Computed values

Task: estimate the GGA-PBE result for Nb$_{2}$WMoSe$_{8}$ [Pmm2, #25] (remark: doubtful: it includes the strain energy of another functional's geometry).
Answer: energy of formation -0.71 eV/atom

Q: What does LDA give for CoCuAl$_{3}$ [P3m1, #156] (remark: doubtful: it includes the strain energy of another functional's geometry)?
A: The energy of formation is -0.43 eV/atom.

Task: estimate the PET-OMat-S (machine-learned potential) result for PbH$_{2}$ [Pnma, #62].
Answer: energy of formation 0.36 eV/atom

Q: What does GGA-PBEsol give for Na$_{2}$BiSbO$_{6}$ [R3, #146]?
A: The energy of formation is -1.39 eV/atom.

Task: estimate the PET-MAD-S 1.6 (machine-learned potential) result for Mg2Hg4S3Se3 [P3m1].
Answer: energy of formation -0.65 eV/atom

Task: estimate the PET-OMat-S (machine-learned potential) result for NiAu$_{4}$ [Im-3m, #229].
Answer: energy of formation 0.25 eV/atom

Task: estimate the GGA-PBE result for HfV$_{3}$O$_{8}$ [Immm, #71].
Answer: energy of formation -2.56 eV/atom

Task: estimate the PET-OMat-S (machine-learned potential) result for HfZr$_{2}$N$_{3}$ [Cmmm, #65].
Answer: energy of formation -1.81 eV/atom

Q: What does MACE-MPA-0 (machine-learned potential) give for Zr3SiO8 [Pmm2]?
A: The energy of formation is -3.14 eV/atom.

Q: What does GGA-PBE give for Ge$_{5}$SiN$_{8}$ [I-4, #82] (remark: doubtful: it includes the strain energy of another functional's geometry)?
A: The energy of formation is -0.16 eV/atom.

Task: estimate the GGA-PBEsol result for orthorhombic CsPbBr$_{3}$.
Answer: energy of formation -1.43 eV/atom

Task: estimate the PET-MAD-S 1.6 (machine-learned potential) result for GeBiSbSe4 [R3m] (remark: doubtful: it includes the strain energy of another functional's geometry).
Answer: energy of formation -0.29 eV/atom

Q: What does PW91 give for SiSn [Fm-3m]?
A: The energy of formation is 0.35 eV/atom.

Task: estimate the SevenNet-0 (machine-learned potential) result for Ca$_{2}$Cd$_{3}$As$_{3}$ [P4mm, #99] (remark: doubtful: it relaxed to a cell whose proportions differ from the given one's by over 8%).
Answer: energy of formation -0.44 eV/atom

Task: estimate the GGA-PBE result for Sn$_{2}$S$_{3}$Se [P3m1, #156] (remark: doubtful: it includes the strain energy of another functional's geometry).
Answer: energy of formation -0.29 eV/atom

Task: estimate the GGA-PBE result for YCrO3 [Pnma] (remark: not the ground state).
Answer: energy of formation -2.79 eV/atom

Task: estimate the GGA-PBE result for TaNbAsP [Pc].
Answer: energy of formation -0.79 eV/atom

Q: What does GGA-PBEsol give for a sheet of Pt3SSe2Te3 (remark: doubtful: it includes the strain energy of another functional's geometry)?
A: The energy of formation is -0.33 eV/atom.

Q: What does PET-MAD-S 1.6 (machine-learned potential) give for Cs$_{2}$SnBrI$_{5}$ [I4mm, #107]?
A: The energy of formation is -1.29 eV/atom.

Q: What does LDA give for L10 FePd [P4/mmm] (spins ferromagnetic)?
A: The energy of formation is 0.01 eV/atom.

Q: What does optB88-vdW give for Re2AgGa [P4/mmm] (remark: doubtful: it includes the strain energy of another functional's geometry)?
A: The energy of formation is 0.72 eV/atom.

Task: estimate the r²SCAN result for Cu2ZnTiS4 [I-42m].
Answer: energy of formation -0.92 eV/atom

In the lab, NaNbO3 (Pbcm) shows a formation enthalpy of -1315.9 kJ/mol (298 K).
Task: estimate the GGA-PBEsol result for T1-phase NaNbO$_{3}$.
Answer: energy of formation -2.60 eV/atom

Task: estimate the GGA-PBEsol result for Ga4SeS3 [P3m1] (remark: doubtful: it includes the strain energy of another functional's geometry).
Answer: energy of formation -0.67 eV/atom